We ran GGA-PBEsol on TaTi₂Si₆(001) surface (C222) (d_slab = 13.1 Å) and found that its vacuum work function is 3.9 eV.
We ran SevenNet-0 (machine-learned potential) on CuCsAs (C2/m) and found that its volume is 32 Å³ per atom.
We ran LDA on MoTa₁₅Si₈ (Imm2) and found that its average DOS within approximately ±0.4 eV of the Fermi level is 0.628 states/eV per atom.
When a Sb_As center (site 2 of 2) in In₈N₃As₅ (I4̄m2) (on 1 of 10 sublattice sites) is calculated with PET-MAD-S 1.6 (machine-learned potential), the substitutional energy is 1.0 eV.